Computed values

r2SCAN+rVV10 predicts that Ca-doped monoclinic ZrO₂ (P21/c) with Ca on 3.12% of cation sites and charge-compensating vacancies on 1.56% of O sites (coherent with the (111) plane of the polar phase at +2% biaxial strain, in its own most stable orientation, one SQS supercell (Zr₃₁CaO₆₃)) has a mean Born effective charge of Ca of 2.60 e, a mean Born effective charge of Zr of 5.29 e and a mean Born effective charge of O of -2.64 e.